Co₂Zn [#139] / r²SCAN / absolute value of the nuclear quadrupole coupling constant of zinc 3.98 MHz / highest Zn NQR frequency 1.19 MHz
Ti6InBi [Amm2] / r²SCAN / absolute value of the nuclear quadrupole coupling constant of bismuth 72.9 MHz / highest Bi NQR frequency 12.2 MHz